DFT results

Task: estimate the HSE06 hybrid DFT result for monoclinic Ba3Sr3SSe3Te2 [Cm] (remark: doubtful: it includes the strain energy of another functional's geometry).
Answer: ΔH_mix relative to Ba6SSe3Te2 (C2/m) and Sr6SSe3Te2 (C2/m) 5.037 meV atom⁻¹